{"formula": "rhombohedral GeSb₂SeTe₃", "sg": "R3m, No. 160", "case": "2D sheet, 1 ML", "xc": "HSE03", "computed min. direct gap [eV]": 0.449}